Computed values

r2SCAN gives LiMoPd3 (#107) a net moment of 0.0 μB per atom. HSE06 gives Cu2BeTiTe4 (#111) a net moment of 0.0 μB per atom. r2SCAN predicts that NaBF4 (I-4) has a net moment of 0.0 μB per atom. r2SCAN predicts that CsSrDySe3 (#14) (remark: 4f moments left out) has a net moment of 0.0 μB per atom. r2SCAN+rVV10 predicts that Li2BaSnS4 (#121) has a net moment of 0.0 μB per atom. r2SCAN predicts that Sn2Nb3O9 (#197) has a net moment of 0.1 μB per atom. r2SCAN+rVV10 gives LiMgMnIn12Ga2As16 (#42) (remark: the magnetic order is undecided) a net moment of 0.1 μB per atom. r2SCAN predicts that YPt2B (#180) has a net moment of 0.0 μB per atom. r2SCAN+rVV10 gives sodium tetrasilicate (#176) a net moment of 0.0 μB per atom. r2SCAN gives CaSi4O9 (#12) a net moment of 0.0 μB per atom. r2SCAN+U gives MnV2O7 (#15) a net moment of 0.0 μB per atom. r2SCAN predicts that Y19Ir4In17 (#83) (remark: the magnetic order is undecided) has a net moment of 0.0 μB per atom.